crystal & space group & case & method & remark & result \\
\hline
rutile SnO₂ & P4₂/mnm & substitutional Mn impurity at the Sn site, charge 0, spin 3/2, about D2h symmetry, nucleus: Sn with 6 O at 2.06 to 2.09 Å, 3.69 Å from the atom with the most spin, mean of 4 alike & hybrid DFT (HSE06) & the isotropic part lacks core polarization & isotropic component of the tin-119 hyperfine tensor -23.2 MHz; anisotropic ¹¹⁹Sn hyperfine coupling constant b (A∥ = a + 2b) -0.78 MHz \\
zinc-blende GaAs & F-43m & B on Ga's site next to O on As's site, charge 0, spin 1/2, about C3v symmetry, nucleus: Ga with 4 As at 2.45 to 2.47 Å, 3.61 Å from the atom with the most spin, mean of 3 alike & hybrid DFT (HSE06) & this charge is never the stable one; the isotropic part lacks core polarization & ⁶⁹Ga principal hyperfine coupling constant (smallest in magnitude) 290 MHz; middle principal value of A(⁶⁹Ga) by magnitude 293 MHz; largest-magnitude principal value of the ⁶⁹Ga hyperfine tensor 317 MHz \\
hydroxylated monoclinic HfO₂ (1̄11) with terminal and bridging OH densities of 2.3 and 2.3 nm⁻² respectively & - & reaction O-H* + BH3 → O-BH2* + H2 (first ligand exchange), 1.31 nm² cell & r2SCAN+rVV10 & - & zero-point energy correction to the adsorption energy before reaction 0.16 eV \\
monoclinic ZrO₂ & - & substitutional Ti impurity at the Zr site paired with a substitutional Mg impurity at the Zr site, charge 0 & DFT (r2SCAN) & such values missed their lab check & initial-state O 1s core-level shift ΔEB with respect to the perfect crystal for the atom at 0.7 Å from the defect centre 0.15 eV; initial-state O 1s core-level shift ΔEB with respect to the perfect crystal for the atom at 2.3 Å from the defect centre 0.13 eV; initial-state O 1s BE shift vs. pristine bulk (one atom at 2.4 Å from the defect center, lower-valued of 2 distinct environments there) -0.40 eV; initial-state ΔEB(O 1s) w.r.t. perfect crystal (one atom at r = 2.4 Å from defect center, higher-valued of 2 site types at this r) 0.16 eV; initial-state O 1s core-level shift ΔEB with respect to the perfect crystal for the atom at 2.8 Å from the defect centre 1.96 eV; initial-state O 1s core-level shift ΔEB with respect to the perfect crystal for the atom at 2.9 Å from the defect centre -0.25 eV \\
amorphous Ta3N5 & - & reaction Ta-N + H2 → Ta-H + H-N of one molecule with one Ta-N bond, at one 2.18 Å bond picked as typical, with the attacked Ta bonded to 6 N, and the leaving N to 3 Ta at angles of 92° and 95° to the bond & r2SCAN+rVV10 & barely checked against measurements; a learned potential made the glass; probably about 0.2 eV too low, to judge by coupled cluster on molecules; the search is unsure in glasses with a metal; the attacked bond doesn't fully break & TS energy (relative to the isolated molecule and bare glass) 1.98 eV \\
S adatom on Pd(100) & - & - & DFT (PBEsol) & - & dTS(ad–Pd), shortest, lowest-barrier hop 2.17 Å; saddle-point height over the outermost atom of the clean surface, lowest-energy hopping path 1.62 Å; Bader charge in the transition state (TS) of the easiest hop -0.18 e; absolute Hirshfeld spin moment of the adatom at the saddle point of the easiest hop 0.00 Bohr magnetons \\
gas-phase dissociative electron attachment e⁻ + BMe3(thf) → BMe2(thf) + CH3⁻ & - & thf: tetrahydrofuran & PBE0-D3(BJ)//ωB97X-D3(BJ) & not checked against measurements & thermochemical threshold Eth(0 K) 4.14 eV \\
indium gallium oxide (amorphous, 1 In per 5 Ga) & - & O atom (of a hydroxyl; neighbours Ga at 2.19 Å (which has 6 O), In at 2.25 Å (5 O), In at 2.31 Å (6 O); H at 0.971 Å; 0.97 Å from the defect) at interstitial H (charge +1; as a hydroxyl; nearest metals Ga at 2.5 Å, In at 2.6 Å, Ga at 2.6 Å, In at 2.6 Å and Ga at 2.7 Å) & HSE06 on r2SCAN geometries & such values missed their lab check; a learned potential made the glass & ¹⁷O quadrupolar coupling constant C_Q -6.09 MHz; ηQ 0.40 \\
pristine Cu₂O(111) & - & C atom (in CH3; bonded to 3 H, and to O of the surface; one of 2 alike) of reacted AlMe3 (split into CH3Al (on O), CH3 (on O) and CH3CuO (with CuO from the slab, with no bond to the surface)), coverage 0.81 per nm² & r2SCAN ΔSCF on r2SCAN+rVV10 geometries & not checked against measurements; another termination may be more stable; the surface is metastable, as it has a lower form; includes a rearrangement of the slab; other products may be lower; less sure, as electrons probably drifted into a level that the hole pulls down & ΔBE(C 1s) vs. C bonded to 3 H and Al in AlMe3(g) 1.76 eV; final-state part of the C 1s binding-energy shift vs. C bonded to 3 H and Al in gas-phase TMA -1.19 eV \\
TiSi2 & Fddd & randomly placed Cr atoms on Ti sites, 11.9 per 100 lattice sites, or 36% of the Ti sites, begun with parallel moments & DFT (PBEsol) & - & RMS atomic displacement from lattice sites 0.05 Å; largest principal strain against the perfect crystal at equal volume, in any cell, uncertain by up to 2 points 1.1 % \\
the reaction Al(CH3)2Cl* → Al(CH3)Cl* + CH3* on Al-terminated RuAl(100) precovered with 14.9 Al per nm² & - & 1.07 nm² cell & harmonic transition-state theory on optB88-vdW//rev-vdW-DF2 & the same calculation in rev-vdW-DF2 missed its lab check on clean surfaces' barriers; the barrier may be too high, as the path starts above the reactants' lowest state; the layer is metastable; no saddle was found on the path; may be too fast, as any rise to the separated fragments isn't counted & log10 of the forward rate coefficient in s⁻¹ at 200 °C 9.3; log10 of the forward rate coefficient in s⁻¹ at 300 °C 10.0; log10 of the forward rate coefficient in s⁻¹ at 400 °C 10.5; log10 of the reaction probability per gas-surface collision at 300 °C 0.0 \\
hydroxylated (101) face of α-cristobalite SiO₂ with 4.9 OH nm⁻² present as single silanols & - & band of the torsion of OH bonded to Si (the lower in wavenumber of 2 such; one mode per cell) at the reacting site after the step O-SiMe3* + SiH2(NEt2)2 → O-SiH2(NEt2)* + SiMe3(NEt2) (earlier: SiMe3(NMe2) binds at O-H and loses NMe2 as HNMe2), 1.6 nm² cell & DFT (PBEsol) & not checked against measurements; the product may have lower forms & IR band intensity per simulation cell (electric field along the surface normal) 1.5 km/mol \\
Ni at the coincidence interface of Cu(111) with two sheets of graphene & - & one solute atom per 0.66 nm², matched at 12:13 surface cells, rotated by 16.1°, graphene strained by -1.5% and -1.5% & r2SCAN+rVV10 & not checked against measurements; an idealized interface, with no sites tried inside the graphene & E_seg at the most favorable segregation site, relative to a substitutional site in bulk Cu (negative if bound) 0.02 eV \\
TS3 of the aqueous SiF₃-NHSiF₃ + OH⁻ reaction (Si–N cleavage, cluster model of SiN_x) & - & 3 further explicit waters, etchant at 1 mol/L, associative path; at this point: Si-N breaks and 2 H transfers & ωB97M-V/SMD//B3LYP-D4 & - & Wiberg bond order (WBO) of the silicon–nitrogen bond to the leaving group 0.45; q_IAO(central Si) 1.91 e; IAO charge on the leaving N -1.15 e \\
indium zinc oxide (amorphous, 5 In per 1 Zn) & - & O atom (of a hydroxyl; neighbours Zn at 2.25 Å (which has 4 O), In at 2.25 Å (4 O), In at 2.40 Å (6 O); H at 0.973 Å; 0.97 Å from the defect) at interstitial H (charge -1; as a hydroxyl; nearest metals Zn at 2.5 Å, Zn at 2.7 Å, In at 2.8 Å, In at 2.8 Å and In at 2.9 Å) & LAK ΔSCF on r2SCAN geometries & a learned potential made the glass; it may ionize in a larger cell; metals trap two of the electrons, and in HSE06 such forms are almost never as stable as charge +1; without the cell's charged background, about 0.2 eV higher per unit of positive charge & ΔEB(O 1s) with respect to the pristine-film O average 1.48 eV \\
luzonite Ga3AlAs4 & P-43m & interstitial B, an ordered alloy & r2SCAN with HSE06 band edges & a lower state may be missing; a charge may not be stable & donor level (+1/0) above Ev 1.10 eV; donor level (+1/0) below Ec 0.57 eV; acceptor level (0/-1) above Ev 1.17 eV; acceptor level (0/-1) below Ec 0.50 eV \\
non-crystalline In–Ga–Zn oxide with [In]:[Ga]:[Zn] = 2:1:1 & - & O atom (bonded to 1 In, 1 Ga and 1 Zn; 3.14 Å from the defect) at interstitial H (charge -1; as H on metal; nearest metals In at 1.8 Å, In at 2.7 Å, Zn at 2.8 Å, Zn at 2.9 Å and Zn at 3.5 Å) & DFT (r2SCAN) & not checked against measurements; a learned potential made the glass; usually not the lowest form at this charge; without the cell's charged background, about 0.2 eV higher per unit of positive charge; with the core hole its sign may differ & initial-state ΔBE(O 1s) vs. the O mean in the defect-free film -0.17 eV; initial-state O 1s core-level binding energy shift relative to the same atom in the defect-free structure -0.03 eV \\
amorphous In-Ga oxide (In:Ga = 2:1) & - & O atom (neighbours In at 2.10 Å (which has 5 O), In at 2.11 Å (6 O), In at 2.15 Å (6 O); 3.66 Å from the defect) at interstitial H (charge -1; as H on metal; nearest metals Ga at 1.7 Å, In at 1.9 Å, In at 2.9 Å, In at 3.2 Å and Ga at 3.6 Å) & r2SCAN ΔSCF & not checked against measurements; a learned potential made the glass; usually not the lowest form at this charge; without the cell's charged background, about 0.2 eV higher per unit of positive charge & ΔEB(O 1s) with respect to the pristine-film O average -0.30 eV \\
indium gallium oxide (amorphous, 3 In per 1 Ga) & - & O atom (bonded to 3 In; to 4 In without the defect; 2.66 Å from the defect) at an O vacancy holding one H (charge -1; as H on metal; the missing O was bonded to 3 In and 1 Ga; nearest metals In at 1.9 Å, In at 2.0 Å, Ga at 2.1 Å, In at 2.7 Å and Ga at 3.7 Å) & HSE06 on r2SCAN geometries & such values missed their lab check; a learned potential made the glass; it may ionize in a larger cell; metals trap two of the electrons, and in HSE06 such forms are almost never as stable as charge +1 & ¹⁷O quadrupolar coupling constant C_Q 7.09 MHz \\
(111) face of TiN with NH filling all positions of the missing next nitrogen layer & - & surface Ti atom (bonded to 3 N, and to F of the adsorbate; 0.7 Å above the adsorbate-free surface's top heavy atom) beside reacted NF3 (split into F2HN (with H from the slab, with no bond to the surface) and F (on Ti)), coverage 1.08 per nm² & r2SCAN on r2SCAN+rVV10 geometries & an idealized termination; other products may be lower & Bader charge on Ti in the ground state 2.11 e; Bader charge on core-ionised Ti, counting the hole's positive charge 1.78 e \\
chlorinated α-Al₂O₃(0001) surface with 5.1 nm⁻² terminal Cl and 5.1 nm⁻² bridging OH & - & surface Al atom (bonded to 3 O, and to N of the adsorbate; 2.2 Å below the adsorbate-free surface's top heavy atom) beside the adsorbed product of the step O-H* + SiH(NMe2)3 → O-SiH(NMe2)2* + HNMe2, coverage 0.73 per nm² & PBEsol ΔSCF on r2SCAN+rVV10 geometries & its lab check passed, but had no case like this; its calibration, in a metal, may not carry over; the product may have lower forms & BE(Al 2p3/2) relative to E_vac of the surface prior to adsorption (single-line experimental calibration) 80.95 eV \\
CH3C(CH)O adsorbed on Co/Si-terminated CoSi2(110) & - & - & rev-vdW-DF2 & - & total net Bader charge summed over the adsorbate atoms -1.49 e; work function shift on adsorption at 1 adsorbate per 1.21 nm² -0.45 eV; highest harmonic vibrational frequency of the adsorbate 3051 1/cm \\
an intermediate of the gas-phase insertion Ga(CH3)3 + SiHCl → Ga(SiHClCH3)(CH3)2 & - & singlet, whose only reacting bonds are the old Ga-C and the new Si-C, off the path & ωB97X-D3(BJ) & - & Ga–C separation for the bond that undergoes scission in the reaction 2.41 Å; Mayer bond order of the Ga–C bond broken in the reaction 0.27; Ga-Si bond distance (bond that forms during the reaction) 2.96 Å; Mayer bond order of the new Ga–Si bond made by the reaction 0.11; Si-C bond distance (bond that forms during the reaction) 2.00 Å; Mayer bond order of the new Si–C bond made by the reaction 0.90 \\
an O vacancy near the interface of Hf0.5Zr0.5O2/SiO2 on Si(001) & - & 0.1 Å into the amorphous Hf0.5Zr0.5O2 from interface 2, the first interface of SiO2 with Hf0.5Zr0.5O2 & TASK & one site in one model; one charge is only metastable; the glass itself may hold the carrier; the same calculation in HSE06 missed its lab check & defect level (0/-1) above EV of silicon 1.05 eV \\